Formula; Symmetry; System; Method; Remark; Result
orthorhombic Y7Cu2Te2; Imm2; -; r²SCAN+rVV10; -; bulk elastic modulus 62 GPa
(2-1-12) trigonal Hf6CO surface; P-31c; -; r²SCAN; -; E_surf 2.1 J/m²
rhombohedral AgZn7Ni8O16; R-3m; -; r²SCAN+U; -; bulk elastic modulus 198 GPa
tetragonal ordered In0.5Al0.5Sb; P-4m2; -; a search for surface states (r²SCAN+rVV10); may differ on a face or cut of like energy; surface band gap (semilocal DFT) 0.76 eV
MnAl2Si; P63/mmc; (10-10) surface; r²SCAN; -; r2SCAN-calculated fluorine adsorption energy ΔE_F -1.613 eV
monoclinic Sr5Sn2N6; C2/c; -; HSE; -; mean atomic volume 19 Å³/atom
rhombohedral Tl2Mg(CO3)2; R-3; -; r²SCAN+rVV10; -; "G 20 GPa; E-modulus 49 GPa"
(01-11) trigonal K2NbF6 surface; P-3m1; -; r²SCAN+rVV10; -; "depth of the conduction band minimum below the vacuum level in semilocal DFT 3.10 eV; VBM depth below vacuum (semi-local functional) 4.02 eV"
triclinic Sr3Al3N5; P-1; -; r²SCAN; -; "G 57 GPa; E-modulus 147 GPa"
monoclinic Ag2ZnSiO4; Pc; -; derived from HSE06, and from the study of doping limits (r²SCAN, against HSE06's band edges); -; separation of the n-type and p-type Fermi-level pinning energies 1.24 eV
rhombohedral PtB; R-3m; dilute-limit W incorporation; r²SCAN; -; "solution energy of W on the Pt site 0.49 eV; solution energy of W on the Pt site at saturation 1.74 eV; volume change per W atom substituting for Pt -1.1 Å3; W–vacancy binding energy for W on the Pt site 0.23 eV"
triclinic AgP15; P-1; C replacing P (CP); r²SCAN+rVV10, against HSE06's band edges; -; "EA − EV 0.64 eV; distance of the deepest charge transition level from the closer band edge 0.64 eV; defect-related photoluminescence (PL) peak energy 0.85 eV; classical carrier capture barrier ΔEb 1.12 eV"
monoclinic CoIn7Ga8Al16O48; C2; -; r²SCAN; the magnetic order is undecided; "highest magnetic moment on any atom 2.97 μB; Js 0.05 T; min(E_non-FM) − EFM 0.0 meV per magnetic atom"
orthorhombic Ho5AsS4; Immm; -; r²SCAN; -; "ρ_calc 8.05 g/cm^3; formation energy with respect to competing phases 5 meV/atom; DOS at the Fermi level 0.39 per eV per atom"
orthorhombic Sr2CuF6; Cmce; start: r²SCAN; spin-polarised G0W0 from r²SCAN; -; G0W0 quasiparticle energy of the lowest unoccupied d level measured from EC (r2SCAN start) 0.00 eV
hexagonal RbZnP; P6_3/mmc; -; r²SCAN; -; "ρ_calc 3.85 g/cm^3; formation energy with respect to competing phases -91 meV/atom; atomization energy per atom 2.42 eV atom⁻¹"
triclinic Bi3Ge6WO18; P1; -; HSE; -; calculated energy gap 2.7 eV
tetragonal Sc3C4; P4/mnc; Br at an interstitial site (Br_{i}); r²SCAN; with one C atom pushed out of its site, with the framework broken; binding energy for single-Br insertion -0.93 eV
(0 1 3) orthorhombic NbRhSi surface; Pnma; -; r²SCAN+rVV10; -; workfunction 4.4 eV
(1 1 0) orthorhombic Tm2AlSi2 surface; Immm; -; r²SCAN; -; workfunction 4.4 eV
monoclinic ordered CuGaTe1.5S0.5; C2; O at an interstitial site (O_{i}); the study of a defect in HSE06 (with r²SCAN+rVV10's lattice and size correction); -; "HSE06 defect acceptor level above the VBM 1.04 eV; HSE06 depth of the defect's deepest level from the nearer band edge 0.52 eV"
monoclinic Sc2Ti2O7; C2/m; Sr replacing Sc (SrSc); r²SCAN, against HSE06's band edges; -; "donor level below the CBM 4.30 eV; EA − EV 1.32 eV; distance of the deepest charge transition level from the closer band edge 1.32 eV"
Co3Ga6Al18F; P1; no spin; r²SCAN; -; "ρ_calc 4.15 g/cm^3; atomization energy per atom 3.68 eV atom⁻¹; DOS at the Fermi level 0.289 per eV per atom"
C4O8N8Cl4; P21/c; -; r²SCAN+rVV10; -; magnetization M 0.0 μ_B/atom